hexagonal MnFeSi(10-10) (P-62m), 21.8 Å film | r2SCAN | magnetization M 1.71 μ_B/atom
monoclinic TaTiVSnS8 (P2/m) | r2SCAN+D3(BJ) | magnetization M 0.16 μ_B/atom
Co8Fe5RuNi2 (Fmm2) | PBEsol | magnetization M 1.56 μ_B/atom
TiMnRhCo (F-43m) | PBEsol | magnetization M 1.21 μ_B/atom
tetragonal MgMn2Rh3(110) (P4/mmm), 8.5 Å film | r2SCAN | magnetization M 1.49 μ_B/atom
NbMoWCrN2 (P4mm) | HSE06 | magnetization M 0.31 μ_B/atom
CaCu4Zn2, (101) thin film, about 8 Å thick (on the ordered crystal's own axes), with Mn for the outermost Cu | PBEsol | magnetization M 1.07 μ_B/atom
ThCo2P2 (P4/nmm), (100) surface, 8.0 Å film | r2SCAN | magnetization M 0.10 μ_B/atom